First-principles data

r²SCAN gives Ti4CN3 (Pm-3m, cubic) a surface energy of the lowest termination of the easiest face at the N-rich limit of 1.39 J/m² and a work function of the lowest termination of the easiest face at the N-rich limit of 2.81 eV.
r²SCAN gives Ta3W12MoN24 (P63/mcm, hexagonal) a surface energy of the lowest termination of the easiest face at the N-rich limit of 1.79 J/m² and a work function of the lowest termination of the easiest face at the N-rich limit of 7.65 eV.
r²SCAN gives Hf3ZrN4 (P63/mmc) a surface energy of the lowest termination of the easiest face at the N-rich limit of 1.62 J/m² and a work function of the lowest termination of the easiest face at the N-rich limit of 3.97 eV.
r²SCAN predicts that Ti6CN5 (C2/m, monoclinic) has a surface energy of the lowest termination of the easiest face at the N-rich limit of 1.57 J/m² and a work function of the lowest termination of the easiest face at the N-rich limit of 2.92 eV.